Computed values

Task: estimate the HSE06 result for a W interstitial defect ($\mathrm{W_{i}}$) in B-tantala (remark: further charges may be stable).
Answer: transition level above valence band (+2/+1) 3.51 eV, transition level below conduction band (+2/+1) 1.19 eV, transition level above valence band (+1/0) 3.70 eV and transition level below conduction band (+1/0) 1.00 eV

Task: estimate the r2SCAN+rVV10 with HSE06 band edges result for N on S's site in AuAsS (Pca21).
Answer: transition level above valence band (0/-1) 0.31 eV and transition level below conduction band (0/-1) 0.54 eV